| Formula | Symmetry | System | Method | d_max from Pt to its first coordination shell [angstrom] | Lattice strain Δd/d0 of the (010) planes [%] |
|---|---|---|---|---|---|
| MoPt | Pmma | +0.75% biaxial strain in the (010) plane | PBEsol | 2.822 | -0.419 |